DFT results

According to DFT-r2SCAN, MgZr$_{4}$Zn (P4/mmm) (remark: doubtful: it relaxed to a cell whose proportions differ from the given one's by over 8%) has an average volume per atom of 21.9 Å³/atom.

According to DFT-HSE06, the (110) surface of VMo (Pm-3m) (12.9 Å film) has a vacuum work function of 4.76 eV.

According to DFT-r2SCAN, Ag$_{2}$Cu$_{3}$ (I4/mmm) has an average volume per atom of 13.8 Å³/atom.

According to DFT-PBEsol, the (101) surface of Cr2Rh3Zn (P4/mmm) (8.5 Å film) has a vacuum work function of 4.21 eV.